Simulation summary

Q: What does r²SCAN give for antimony at the silicon position (next to 4 Sn) in Si2SnGe (Pmm2) (1 in 12) (remark: doubtful)?
A: The energy of substitution is 0.55 eV.

Task: estimate the GGA-PBEsol result for Ag substituting for Pb (next to 6 Te) in Pb2MgSeTe2 (P3m1) (1 in 8).
Answer: energy of substitution 1.19 eV

Q: What does rVV10 give for barium at the lanthanum position in LaPd2Ge2 (I4/mmm) (1 in 5) (remark: doubtful: it includes the strain energy of another functional's geometry)?
A: The energy of substitution is 0.98 eV.

Q: What does GGA-PBE give for indium at the molybdenum position in WMoTe4 (P-6m2) (1 in 4) (remark: doubtful: it includes the strain energy of another functional's geometry)?
A: The energy of substitution is 2.26 eV.